Computed values

When Ti substituting for Ga (site 2 of 2) in GaAl2N3 (Cm) (1 in 6) is calculated with SevenNet-0 (machine-learned potential), the substitution energy E_sub is -1.71 eV.
When a neutral Al monovacancy (VAl) (next to 2 As, 1 P and 1 Sb) in Al₃GaPSbAs₂ (Amm2) (supercell size: 32 atoms, reference: pure elements) is calculated with PBEsol+D3 (remark: doubtful: it includes the strain energy of another functional's geometry), the formation energy is 3.13 eV.